Calculated properties

Crystal; Symmetry; System; experimental value; Functional; Result
Ru2CoPt4Cu; P4/mmm; -0.5% biaxial strain in the (001) plane; -; r2SCAN; net magnetic moment μ 0.77 μB/atom
Mg3Lu4Ga; P4/mmm; -; -; r2SCAN-L; density of states within about 0.2 eV of the Fermi energy 0.769 states/eV per atom
Pt4Si5; I4/mmm, #139; -; -; optB88-vdW; density of states within about 0.2 eV of the Fermi energy 0.484 states/eV per atom
Mo3Co3Ni2; Pmm2, #25; lattice fixed to that of Mo3Co3Pt2; -; PBEsol; "density of states within about 0.2 eV of the Fermi energy 1.104 states/eV per atom; spin polarization near the Fermi level -29.46 %; shear modulus (VRH average) 56.86 GPa; Hill-averaged Young's modulus 151.4 GPa; highest spin magnetic moment among all atomic sites 1.709 Bohr magnetons; VRH Poisson's ratio 0.332"
SrCu2O3; Pmmn; -0.8% biaxial strain in the (010) plane; -; LDA; calculated band gap 0.00 eV
AgAu4PdSn2; Pmm2, #25; -; -; PBEsol; density of states within about 0.2 eV of the Fermi energy 0.317 states/eV per atom
InMnVCl6; P312; -; -; optB86b-vdW; "density of states within about 0.2 eV of the Fermi energy 0.660 states/eV per atom; spin polarization near the Fermi level 100 %; highest spin magnetic moment among all atomic sites 4.332 Bohr magnetons"
S; P3_221, #154; +4.5% (11-20) biaxial strain, out-of-plane dimension fixed; unstrained S (Fddd): band gap 2.65 eV (direct); evGW@r2SCAN; calculated band gap 4.24 eV
CoTeBr; P2_1/m, #11; lattice fixed to that of CoTeI; -; B3LYP; calculated band gap 1.88 eV
La2Pd4GaAl3; P-4m2, #115; -3.6% axial strain along [001] at fixed cross-section; -; HSE06; calculated band gap 0.00 eV
C22H8NiO6S12; P2_1/c, #14; -; -; DD-RSH-CAM; calculated min. direct gap 1.138 eV
KAlSeS; P1, #1; -; -; PET-OMAD-S (machine-learned potential); ΔHf -1.19 eV per atom